Q: What does GGA-PBEsol give for orthorhombic Ag3MnCa2Ge4 [C222, #21]?
A: The density of states within about 0.4 eV of the Fermi energy is 0.380 states/eV per atom, the spin polarization around the Fermi energy is 10.56 %, the largest on-site spin moment is 2.884 μB and the enthalpy of mixing ΔH_mix from the I4/mmm end members CaAg2Ge2 and CaMn2Ge2 is 17.16 meV per atom.